Calculated properties

[RPBE ΔSCF on r2SCAN+rVV10 geometries] Ru(0001) slab with an ordered (2×2) overlayer of O adatoms in threefold hcp positions (¼ monolayer), C atom (in C2H5; bonded to 2 H and C, and to Ru of the surface) of reacted GaEt3 (split into C4H10Ga (on Ru) and C2H5 (on Ru)), surface concentration Γ = 0.99 nm⁻² (remark: not checked against measurements; other products may be lower): core-level C 1s binding-energy shift (relative to C bonded to 2 H, C and Ga in gaseous GaEt3, after adding the adsorbate-free surface's work function) = -1.60 eV
[r2SCAN ΔSCF on r2SCAN+rVV10 geometries] Si(100)-(2×1) with the dangling bond of every dimer atom saturated by one Cl, C atom (in C4H8O; bonded to 3 H and C) of reacted butanal (inserted into a surface Si-Si bond), surface concentration Γ = 0.85 nm⁻² (remark: not checked against measurements; other products may be lower): core-level C 1s binding-energy shift (relative to C bonded to 3 H and C in gaseous butanal) = -0.85 eV, initial-state part of the C 1s shift (relative to C bonded to 3 H and C in gaseous butanal) = 0.29 eV, final-state (screening) part of the C 1s shift (relative to C bonded to 3 H and C in gaseous butanal) = -1.14 eV
[RPBE ΔSCF on r2SCAN+rVV10 geometries] Mo(110) (clean surface), C atom (bonded to H, N and C, and to 2 Mo of the surface) of intact adsorbed pyridine, surface concentration Γ = 0.89 nm⁻² (remark: not checked against measurements): core-level C 1s binding-energy shift (relative to C bonded to H, N and C in gaseous pyridine, after adding the adsorbate-free surface's work function) = -1.64 eV
[PBEsol ΔSCF on HSE06 geometries] SiO2/4H-SiC(11-20) interface, C atom (bonded to 4 Si at 1.83 to 1.91 Å; 1.9 Å from the defect's centre; 2.3 Å into the 4H-SiC from the interface) at a Si dangling bond (backed by three C) (charge -1; 0.6 Å into the 4H-SiC from the interface) in a stack (remark: atoms' shifts narrowly missed their lab check; one small model of the interface): core-level C 1s binding-energy shift (relative to the mean line inside the 4H-SiC without the defect) = -1.10 eV, initial-state part of the C 1s shift (relative to the mean line inside the 4H-SiC without the defect) = -1.14 eV, final-state (screening) part of the C 1s shift (relative to the mean line inside the 4H-SiC without the defect) = 0.04 eV
[PBEsol ΔSCF on r2SCAN geometries] monoclinic hafnium oxide, carbon replacing oxygen next to magnesium replacing hafnium (C(O)–Mg(Hf)), charge +2, on the O site with 3 Hf at 2.04 to 2.14 Å, atom: C with 2 O at 1.31 to 1.34 Å, 1 Mg at 2.34 Å and 2 Hf at 2.41 to 2.61 Å, part of the defect (remark: such values missed their lab check; less sure, as charge may have moved towards the hole): core-level C 1s binding-energy shift (relative to interstitial C at charge +4) = -3.37 eV
[r2SCAN ΔSCF on r2SCAN+rVV10 geometries] non-crystalline SiO2 carrying 4.1 Si-CH3 terminations per nm² of surface, C atom (in a molecule with no bond to the surface; bonded to 3 H and C; one of 2 alike) of intact adsorbed Hf(MeCp)2Me(OMe), surface concentration Γ = 0.69 nm⁻² (remark: not checked against measurements; one small patch, and a learned potential made the glass): core-level C 1s binding-energy shift (relative to C bonded to 3 H and C in gaseous Hf(MeCp)2Me(OMe)) = -0.92 eV, initial-state part of the C 1s shift (relative to C bonded to 3 H and C in gaseous Hf(MeCp)2Me(OMe)) = -0.41 eV, final-state (screening) part of the C 1s shift (relative to C bonded to 3 H and C in gaseous Hf(MeCp)2Me(OMe)) = -0.51 eV
[PBEsol ΔSCF on r2SCAN+rVV10 geometries] hydroxylated α-Al2O3(0001) surface with 15.3 bridging OH groups per nm², C atom (in C8H8O2Ru; bonded to 2 H and 2 C; one of 2 alike) of the adsorbed product of the step Ru(chd)(CO)3 → Ru(chd)(CO)2* + CO (chd = 1,3-cyclohexadiene), surface concentration Γ = 0.73 nm⁻² (remark: not checked against measurements; the product may have lower forms): core-level C 1s binding-energy shift (relative to C bonded to 2 H and 2 C in gaseous Ru(chd)(CO)3) = -1.38 eV
[r2SCAN ΔSCF on r2SCAN+rVV10 geometries] bare a-InGaZnO4, C atom (in C4H10Al; bonded to 2 H, C and Al; C-C 1.53 Å, C-Al 1.97 Å) of reacted AlEt3 (split into C4H10Al (on O) and C2H5 (on Ga)), surface concentration Γ = 0.86 nm⁻² (remark: not checked against measurements; one small patch, and a learned potential made the glass; other products may be lower): core-level C 1s binding-energy shift (relative to C bonded to 2 H, C and Al in gaseous AlEt3) = -0.67 eV, initial-state part of the C 1s shift (relative to C bonded to 2 H, C and Al in gaseous AlEt3) = 0.32 eV, final-state (screening) part of the C 1s shift (relative to C bonded to 2 H, C and Al in gaseous AlEt3) = -0.99 eV